Simulation summary

Task: estimate the r²SCAN+rVV10 result for Ag₂GeIn₂Se₆ (space group No. 9).
Answer: formation energy -0.45 eV/atom

Q: What does r²SCAN give for BaF₅Y (space group No. 15)?
A: The formation energy is -4.38 eV/atom.